HSE06 run on O10Te2V2Zn [P-1, No. 2] finished: calculated smallest direct gap = 3.29 eV, bandgap calculated with spin–orbit coupling (SOC) = 3.08 eV, calculated smallest same-k valence-to-conduction gap with SOC = 3.29 eV